Q: What does HSE06 on r2SCAN geometries give for an O atom (neighbours Ga at 1.82 Å (which has 4 O), Zn at 1.86 Å (3 O), Zn at 1.88 Å (3 O); 3.32 Å from the defect) at an O vacancy (charge 0; the missing O was bonded to 1 In, 1 Ga and 1 Zn; nearest metals In at 1.7 Å, Ga at 1.7 Å, Zn at 2.4 Å, Ga at 3.0 Å and Zn at 3.7 Å) in amorphous InGaZnO$_{4}$ with a low mass density of 4.75 g cm⁻³ (remark: such values missed their lab check; a learned potential made the glass)?
A: The ¹⁷O quadrupole coupling constant (C_Q) is 5.28 MHz and the electric-field-gradient (EFG) asymmetry η is 0.14.